First-principles data

compound	symmetry	theory	remark	ΔE_mix vs. Cmmm Pd₃Ag₂Sb and Cmmm Pd₃Cu₂Sb [meV atom⁻¹]
Pd₆Cu₃AgSb₂ (palladium copper silver antimonide)	Cm, no. 8	HISS	doubtful: it includes the strain energy of another functional's geometry	12.52